## tetragonal BaO4W
r2SCAN+SOC results
theoretical E_gap: 5.21 eV

## Se3Y2 (C2/c)
GAM results
theoretical E_gap: 1.42 eV

## SrLaCu2As2 (P-3m1), on the lattice of SrLaPt2As2
vdW-DF3-opt2 results
theoretical E_gap: 0.00 eV

## BeSe4Zn3 (I-42m)
r²SCAN results
theoretical E_gap: 2.47 eV

## Cu2S2SnTe (Imm2), at 12 GPa
HSE06 results
theoretical E_gap: 1.32 eV

## Ni4Si4TiZr (Cmmm)
HSE06 results
theoretical E_gap: 0.00 eV

## Ge3S8Sn (P-4)
HSE06 results
theoretical E_gap: 3.40 eV

## Ga2LaTi2 (I4/mmm)
WC results
theoretical E_gap: 0.00 eV